{"formula": "Ba1 Eu1 O5 Ti2", "sg": "I4mm", "xc": "MACE-MPA-0 (machine-learned potential)", "polycrystalline transverse sound velocity [km/s]": 3.269, "θ_D from elastic constants [K]": 448.5}
{"formula": "Nb4 Rh1", "sg": "R-3m", "case": "neutral Nb vacancy (next to 5 Nb and 3 Rh), 35-atom cell, Nb-rich", "xc": "hybrid DFT (HSE06)", "remark": "doubtful: it includes the strain energy of another functional's geometry", "formation energy E_f [eV]": 2.91}
{"formula": "Ag1 Au2 Cu1 In1", "sg": "R3m", "case": "(11-20) surface, 4.5 Å film", "xc": "hybrid DFT (HSE06)", "remark": "doubtful: it includes the strain energy of another functional's geometry", "surface energy σ [J m-2]": 0.74}
{"formula": "As2 Ba1 Sr1 Zn1", "sg": "Cmc21", "xc": "hybrid DFT (HSE06)", "calculated width of the largest electronic gap close to E_F [eV]": 1.103, "calculated energy gap between occupied and unoccupied states [eV]": 1.103}
{"formula": "RuRhPtAl3", "sg": "Amm2", "case": "(010) surface, 4.2 Å film", "xc": "DFT (LDA)", "E_vac − E_F [eV]": 4.92}
{"formula": "Ge1 Hf1 Nb3 Si2 V2", "sg": "Amm2", "xc": "DFT (PBEsol)", "N(E) within ~0.4 eV of E_F [states/eV per atom]": 0.780, "spin polarization near the Fermi level [%]": 4.75, "largest single-site spin moment (m_max) [Bohr magnetons]": 0.476, "Nb3Hf3GeSi2–Nb3V3GeSi2 mixing energy (P-62m endmembers as reference) [meV/atom]": 25.81}
{"formula": "Ru2Ir2CuAl3", "sg": "R-3m", "case": "(10-10) surface, 4.9 Å film", "xc": "DFT (PBEsol)", "surface energy σ [J m-2]": 2.78}
{"formula": "In7 Y1", "sg": "Fm-3m", "case": "neutral In-on-Y antisite, 32-atom cell", "xc": "DFT (r2SCAN)", "N(E) within ~0.4 eV of E_F [states/eV per atom]": 0.470}
{"formula": "Re1 Se1 Te1", "sg": "P-1", "case": "freestanding sheet, 2 layers", "xc": "HSE06+D3", "IP [eV]": 5.30}
{"formula": "Sr4Ti2MoRuO12", "sg": "I4/mmm", "xc": "hybrid DFT (HSE06)", "bulk modulus B [GPa]": 184}
{"formula": "Cu1 Rh2 Ti2 Zn1", "sg": "C2/m", "xc": "DFT (r2SCAN)", "N(E) within ~0.4 eV of E_F [states/eV per atom]": 0.611}
{"formula": "α-PbO2-type SnO2", "sg": "Pbcn", "xc": "hybrid DFT (HSE06)", "ΔH_f [eV atom⁻¹]": -1.66, "expt.": "SnO2 (tetragonal, P42/mnm): formation enthalpy -577.63 kJ/mol (298 K)"}
{"formula": "ordered InP0.5As0.5", "sg": "P4/mmm", "xc": "mBEEF", "N(E) within ~0.2 eV of E_F [states/eV per atom]": 0.511, "average Fermi velocity [10⁵ m/s]": 6.792}
{"formula": "MgVSiO5", "sg": "Cc", "xc": "vdW-DF-cx", "largest single-site spin moment (m_max) [Bohr magnetons]": 0.947}
{"formula": "Mo4 S1 Se6 Te1", "sg": "Pm", "case": "neutral Mo vacancy (site 4 of 4), 24-atom cell, from the pure elements", "xc": "HSE06+D3(BJ)", "remark": "doubtful: it includes the strain energy of another functional's geometry", "formation energy E_f [eV]": 5.90}
{"formula": "CsKH2Br4", "sg": "I422", "xc": "DFT (r2SCAN)", "electron effective mass [m₀]": 0.38}
{"formula": "Nb1 O8 Ti3", "sg": "Pmm2", "case": "neutral Ti vacancy (site 3 of 3), 24-atom cell, from the pure elements", "xc": "DFT (PBEsol)", "formation energy E_f [eV]": 10.25}
{"formula": "Rb2MgZn2Se4", "sg": "C2/m", "case": "(010) surface, 6.0 Å film", "xc": "hybrid DFT (HSE06)", "average distance from each atom to its closest neighbor [Å]": 2.628, "slab thickness between the outermost nuclei [Å]": 4.621, "closest atom–atom distance [Å]": 2.259}
{"formula": "Nb3 V1 W3", "sg": "Cm", "xc": "DFT (PBEsol)", "calculated E_g [eV]": 0.00}
{"formula": "1T-CrTe2", "xc": "DFT (LDA)", "N(E) within ~0.4 eV of E_F [states/eV per atom]": 0.561, "spin polarization near the Fermi level [%]": 48.74, "largest single-site spin moment (m_max) [Bohr magnetons]": 3.064}
{"formula": "La1 N1 Ni1 Si1", "sg": "P4/nmm", "case": "P dopant on a N site, 1 in 8", "xc": "DFT (r2SCAN)", "energy of substitution [eV]": 1.63}
{"formula": "TaMo3S4Te4", "sg": "Pm", "xc": "OFR2", "N(E) within ~0.4 eV of E_F [states/eV per atom]": 0.310}
{"formula": "Co3 Mn4 Rh1", "sg": "I4/mmm", "case": "(100) surface, 6.1 Å film", "xc": "AM05", "remark": "doubtful: it includes the strain energy of another functional's geometry", "surface energy σ [J m-2]": 3.00}
{"formula": "Mg4 O7 Zn3", "sg": "Imm2", "case": "N dopant on an O site (site 4 of 7), 7.14% N", "xc": "LC-ωPBE", "remark": "doubtful", "calculated width of the largest electronic gap close to E_F [eV]": 7.184}